Formula; Symmetry; System; lab value; Method; Calculated bandgap energy [eV]
intermetallic NbPd₂Al; P4/mmm, tetragonal; -; -; OFR2; 0.00
intermetallic TiNbAl; P6₃/mmc, hexagonal; +2.4% shear, axes [112̄0] and [11̄00]; -; HSE06 hybrid DFT; 0.00
SbSF; Pnma, orthorhombic; -; -; DD-RSH-CAM; 2.42
Ti; P6/mmm; -; Ti (P63/mmc): band gap = 0 eV (a metal, no gap); HSE06 hybrid DFT; 0.00
CsAg2F3; Immm; -; -; HSE06 hybrid DFT; 2.41
cesium zinc phosphide (CsZn₄P₃); R3̄m, rhombohedral; -; -; M06; 1.65
magnesium cadmium zinc oxide (MgCdZn₂O₄); I4̄m2, tetragonal; (001)-plane biaxial strain: +2%; -; HSE06 hybrid DFT; 1.98
intermetallic MgTiPt₂; P4/mmm, tetragonal; -; -; GGA-PBEsol; 0.00